compound; space group; theory; E_surf [J m⁻²]
cubic Cu7Ag (111) surface; Fm-3m, no. 225; r2SCAN; 1.39